At the DFT-r2SCAN level, GeSi9C2 [Pmm2] shows a longest distance from C to its first shell of neighbours of 2.060 Å. According to DFT (LDA), GeSi3 [Cc] (-1.5% uniaxial strain along [100]) has a density of states within about 0.2 eV of the Fermi level of 0.136 states/eV per atom. At the DFT-HSE06 level, BaCsCO3F [P-6m2] shows a computed band gap of 5.90 eV. According to DD-RSH-CAM, As2Sb2S3Se3 [R3m] has a computed smallest direct gap of 0.682 eV. At the PET-OMAD-S (machine-learned potential) level, Sc4SrBaS4Se4 [C222] (remark: doubtful: the cell and its end members may not have kept one structure) shows an energy of mixing from BaSc2S2Se2 and SrSc2S2Se2 in the Cccm structure of 0.156 meV/atom. At the DFT-PBEsol level, Tl12Mn [Im-3] shows a bulk modulus of 37 GPa. According to DFT-r2SCAN, AlY3N [Pm-3m] (+1.6% (111) biaxial strain) has a resistivity times mean free path, ρλ (along c) of 22.33 10⁻¹⁶ Ω m², an energy relative to the unstrained cell of 7.074 meV/atom and a mean in-plane stress, positive in tension of 3.171 GPa. At the evGW0@r2SCAN level, IrPS [P213] (+3.6% uniaxial strain along [001]) shows a computed smallest direct gap of 2.904 eV. According to AM05, HgKNaTe [F-43m] has a volume of 30.5 Å³/atom. According to BEEF-vdW, Ga4Mo2Ti3Hf3 [C2/m] has a volume of 17.2 Å³/atom. At the PBEsol+D3 level, CdCu2SiS2Se2 [Fmm2] (under an applied pressure of 1 GPa) shows a computed smallest direct gap of 0.981 eV. According to r2SCAN+D3(BJ)-ATM, BeLi2SiTe4 [I-4] has an electron effective mass of 0.59 m_e. According to DFT-PBEsol, HfTi2ZrN4 [P3m1] (on the lattice of HfTi2MoN4) has a resistivity at 300 K of 17.8 μΩ cm. According to DFT-HSE06, lithium metagermanate (Li2GeO3) [P212121] has a density of 3.358 g/cm³, a mean distance to the nearest neighbour of 1.817 Å, a lattice constant a of 4.121 Å, a lattice constant b of 6.523 Å, a lattice constant c of 9.899 Å and a mean distance from Li to its 2 nearest neighbours of 1.988 Å. Experiment gives Li2GeO3 (Cmc21) a density of 3.5 g/cm³ (single crystal, 293 K, ultrasonic velocity). At the DFT-PBEsol level, Hg2Cd2Mg2TeS5 [C2] shows a volume of 25.6 Å³/atom. At the vdW-DF-cx level, Mg4Pt2GaSi [P-6m2] shows a density of states within about 0.2 eV of the Fermi level of 0.158 states/eV per atom.